Simulation summary

crystal, space group, case, method, ⟨d(Be–O)⟩ over 3 O neighbors of the defect Be [angstrom], total spin magnetic moment [Bohr magnetons]
α-alumina, -, "substitutional Be on the Al site (Be_Al), 0 charge state, C1 symmetry, close to C3", DFT-r2SCAN, 1.604, 1
beta-Ga2O3, C2/m, "Be on Ga's site next to Fe on Ga's site, charge 0, at a 6-fold site of Ga and a 4-fold site of Ga, C1 symmetry", DFT-r2SCAN, 1.595, 4